Calculated properties

crystal & space group & case & theory & remark & result \\
\hline
CFeLa2 & Immm & - & r2SCAN+rVV10 & - & elongation of the Wulff shape 1.11; flatness of the Wulff construction 2.19; Wulff area ratio A_{hkl}/A_total for the dominant form 44 %; average surface energy γ_avg of the Wulff particle 0.91 J m⁻²; formation energy of a 5-nanometer particle 0.066 eV per atom; sphericity of the equilibrium crystal shape 0.84 \\
Sr2InRuO6 & C2/m & - & r2SCAN & - & shear modulus G 57 GPa; tensile modulus 154 GPa \\
Al4Ge2Lu2Ru & I4/mmm & (001) face & r2SCAN & - & ΔE_ads(OH) at the r²SCAN level -1.49 eV; meta-GGA (r2SCAN) adsorption energy for *Cl -2.18 eV; r2SCAN adsorption energy of Cl relative to that of OH -0.691 eV \\
HRh6Zr2 & Fm-3m & - & r2SCAN & - & formation energy per atom -0.7 eV per atom \\
BaGaF5 & P212121 & - & r2SCAN+rVV10 & - & bulk modulus B_0 57 GPa \\
Al31C16S8Se8Y & P1 & - & r2SCAN & - & computed band gap 1.5 eV \\
ZnInAsTe & Pca21 & - & the study of doping limits (r2SCAN, against HSE06's band edges) & - & p-type pinning energy relative to the VBM 0.06 eV; n-type doping limit (E_CBM − E_F) -0.02 eV \\
Al2SnTi5 & Fmmm & (131) face & r2SCAN & - & E_vac − E_F 3.6 eV \\
Ba2ZnTeO6 & Fm-3m & - & HSE06 & - & computed smallest direct gap 2.71 eV \\
ZrBe & Pm-3m & (001) surface & r2SCAN & - & surface energy 2.5 J m⁻² \\
CaCu2Si & Pnma & - & r2SCAN & - & formation energy per atom -0.3 eV per atom \\
Ni2Si3 & Pnma & - & r2SCAN & - & theoretical density 5.19 g/cm3; formation energy with respect to competing phases 184 meV per atom; E_coh per atom 4.88 eV per atom; electronic density of states at the Fermi level N(E_F) 0.20 per eV per atom \\
Zr4CN3 & R-3m & (01-18) surface & r2SCAN & on (01−18), O next to Zr, H to C and Zr & dissociation barrier of adsorbed H2O (r2SCAN) 0.21 eV; r2SCAN saddle-point energy for H2O dissociation -0.53 eV \\
nickel monogermanide (NiGe) & P4/nmm & - & r2SCAN & - & shear modulus G 52 GPa; tensile modulus 139 GPa \\
Pd2S3 & Pmmn & - & HSE06 & - & HSE06 energy gap of a single layer in vacuum 1.40 eV \\
Heusler Co2FeGe & Fm-3m & - & r2SCAN+rVV10 & - & theoretical density 8.90 g/cm3; formation energy with respect to competing phases -27 meV per atom; E_coh per atom 4.97 eV per atom; electronic density of states at the Fermi level N(E_F) 0.15 per eV per atom \\